| formula | theory | remark | Ag–V pair migration energy along [1-10] (Rh sites) [eV] | Ag–V pair migration energy along [11-4] (Rh sites) [eV] | Ag interstitial(cy) migration barrier along [1-10] [eV] | Ag interstitial(cy) migration barrier along [11-4] [eV] |
|---|---|---|---|---|---|---|
| Ag migration along the Σ9 (221)[1-10] symmetrical tilt grain boundary in fcc Rh | r²SCAN | this method missed its lab check | 1.61 | 1.91 | 1.28 | 1.61 |